At the r2SCAN+U level, Co1 La2 O5 in P1, no. 1 shows an average volume per atom of 15 Å³ per atom.

According to r2SCAN+rVV10, Al2 Mg1 Se4 in R$\bar{3}$m, no. 166 has a K/G of 1.83, a longitudinal elastic wave velocity (v$_{l}$) of 4.04 km/s, a sound velocity v$_{T}$ (shear mode) of 2.27 km/s, a Debye velocity of 2.53 km/s, a Debye temperature T$_{D}$ of 261 K and a minimum lattice thermal conductivity of 0.57 W/m-K.

At the DFT (r2SCAN) level, Ba1 In1 Pd2 Sn1 in P4/nmm, no. 129 shows a width of the hyperbolic region of 0.00 eV and an average interband contribution to Im(ε) in the 800–2500 nm range of 39.

According to DFT (r2SCAN), Mn1 Sb1 Zn1 in P2$_{1}$/m, no. 11 has a ρλ along the worst axis of 62.1 ×10⁻¹⁶ Ω m².